First-principles data

Calculations on the reaction Al(iPr-amd)I2* → Al(iPr-amd)I* + I* on Al/Co-terminated CoAl(110) (iPr-amd: N,N'-diisopropylacetamidinate) with rev-vdW-DF2 (remark: this method puts whole depositions too far uphill; an adsorbate has partly split; a bond is so stretched that an adsorbate may be little more than its pieces) yield a reaction energy (each species adsorbed separately) of -0.31 eV.
With rev-vdW-DF2//r²SCAN+rVV10, we obtain for the reaction hexyne → C6H10* (in which the surface's Si-N bond parts; hexyne = 3-hexyne) on a-Si₃N₄ with an areal density of 4.3 per nm² for NH₂ and 4.3 per nm² for NH (1.16 nm² of surface per supercell) (remark: not checked against measurements; its edge-sharing tetrahedra may be unusually reactive; one patch of a glass that a learned potential made; the reference surface relaxed to a lower form; the slab has a lower form; the surface rearranged as it relaxed) a reaction energy (from the separated reactants to the adsorbed products, with the surface annealed) of -1.69 eV.
With optB88-vdW//rev-vdW-DF2, we obtain for the elementary step SiHI₃* + * → SiHI₂* + I* on TaSi₂(10-12) with Si termination (remark: not checked against measurements; the surface itself rearranges) a reaction energy (each species adsorbed separately) of -1.42 eV.
Calculations on the reaction O-[C3H9Si]* + Hf(OtBu)4 → O-Hf(OtBu)3* + [C3H9Si]OtBu (Hf(OtBu)4 = tetrakis(tert-butoxo)hafnium) at a full inhibitor layer of (dimethylamino)trimethylsilane (bound by SiMe3(NMe2) + H* → SiC3H9* + C2H7N; 2.5 per nm²), less one molecule per cell, on a-HfO₂ with a surface OH coverage of 6.7 per nm² (1.19 nm² of surface per supercell) with rev-vdW-DF2//r²SCAN+rVV10 (remark: not checked against measurements; one patch of a glass that a learned potential made; the separated products may be too high) yield a reaction energy (from the separated reactants to the separated products) of -0.31 eV.
Calculations on the reaction Al(N(CH3)2)(CH3)* → Al(N(CH3)2)* + CH3* on Mo(321) with RPBE//rev-vdW-DF2 (remark: this method puts whole depositions too far uphill) yield a reaction energy (each species adsorbed separately) of -0.72 eV.
Calculations on the reaction Hacac → acac* + H* (by O-H scission, with the H going to the surface's N; Hacac = acetylacetone (enol)) on bare TiN(100) (1.16 nm² cell) with optB88-vdW//r²SCAN+rVV10 (remark: not checked against measurements) yield a reaction energy (from the separated reactants to the adsorbed products) of -1.45 eV.
Calculations on the reaction O-H* + SiMe2(nOct)(NMe2) → O-SiMe2(nOct)* + HNMe2 (SiMe2(nOct)(NMe2) = (dimethylamino)dimethyl(octyl)silane) on a-Al₂O₃ with a surface OH coverage of 7.2 per nm² (2.22 nm² of surface per supercell) with HSE06-D3(BJ)//r²SCAN+rVV10 (remark: not checked against measurements; one patch of a glass that a learned potential made; the slab has a lower form) yield a reaction energy (from the separated reactants to the adsorbed products) of -1.72 eV, a reaction energy (from the separated reactants to the separated products) of -1.22 eV, a reaction energy (from the separated reactants to the separated products, with the surface annealed) of -1.41 eV and a desorption energy of the gaseous product of 0.51 eV.
With RPBE//rev-vdW-DF2, we obtain for the reaction NH2NH* → NHNH* + H* on Ni(111) (remark: not checked against measurements) a reaction energy (each species adsorbed separately) of 0.26 eV.